(0001)-oriented AuPd₃Sb₈ surface [No. 148], slab thickness = 3.8 Å
functional: mBEEF
remark: doubtful: it includes the strain energy of another functional's geometry
surface energy: 0.43 J/m2